Formula; Symmetry; System; Method; Remark; Result
YCaS₂; No. 123; -; HSE06; doubtful: it includes the strain energy of another functional's geometry; formation energy -2.24 eV per atom
PdRbCsH₂; No. 160; -; AM05; -; volume 30.7 Å³ per atom
HgBe4STe4; R3m; -; PET-MAD-S 1.6 (machine-learned potential); -; "elastic constant C44 29.35 GPa; Poisson's ratio (Hill average) 0.270; longitudinal speed of sound in a polycrystal 4.069 km/s; transverse speed of sound in a polycrystal 2.283 km/s; elastic Debye temperature 265.5 K"
In₂Pb₃O₅Se; No. 123; -; r2SCAN; without LO-TO splitting; highest zone-center phonon 678 cm⁻¹
Ga₅InP₆; No. 146; -; HSE06; -; computed band gap 2.01 eV
HfCrAs₂; No. 164; -; r2SCAN+rVV10; -; magnetic moment 0.00 μB per atom
Be₂SrPAs; No. 107; -; LDA (VWN); -; computed band gap 0.49 eV
Sn₂Pb₃S₅; No. 71; -; PBEsol; -; formation energy -0.52 eV per atom
ordered Ta₀.₅Nb₀.₅W; No. 6; -; HSE06; -; volume 16.7 Å³ per atom
Ru₃As₇P₅; No. 1; [010] axis strained uniaxially by +3%; PET-MAD-S 1.6 (machine-learned potential); -; volume 18.0 Å³ per atom
RbTe; Pbam; -; r2SCAN; -; formation energy -1.03 eV per atom
Ba₂As; No. 139; (100) in-plane biaxial strain of +3%, no out-of-plane cell relaxation; r2SCAN; -; "density of states within about 0.2 eV of the Fermi level 0.512 states/eV per atom; energy relative to the unstrained cell 15.39 meV/atom; mean in-plane stress, positive in tension 2.063 GPa"
PdPtTe₃S; No. 8; -; r2SCAN+D3(BJ); -; "density of states within about 0.4 eV of the Fermi level 0.421 states/eV per atom; highest zone-centre vibration of the computed cell 248.6 cm⁻¹"
NbS₂F₂; No. 2; -; TASK; doubtful; hole mass (harmonic mean over directions) 4.231 m_e
MoSi2-type Au2Al; I4/mmm; +0.5% biaxial strain in the (001) plane; HSE12; without LO-TO splitting; highest zone-center phonon 189 cm⁻¹
GaAlB2As4; Amm2; -; HSE06; -; computed smallest direct gap 1.408 eV